Calculated properties

Calculations on a single Pt adatom at a triangular-microfacet step edge (B step) on the (111) face of Ir with transition-state theory on r²SCAN+rVV10 (remark: this method missed its lab check on barriers; the program warned about an electronic state) yield a step-edge diffusion hop rate per path along the lower side of the step at 25 °C of 0.00059 s⁻¹, a step-edge diffusion hop rate per path along the lower side of the step at 100 °C of 0.73 s⁻¹, a step-edge diffusion hop rate per path along the lower side of the step at 250 °C of 2400 s⁻¹ and a step-edge diffusion hop rate per path along the lower side of the step at 400 °C of 220000 s⁻¹.